{"compound": "Cd3S2Te", "space_group": "P-3m1", "method": "HSE03", "calculated band gap [eV]": 0.0}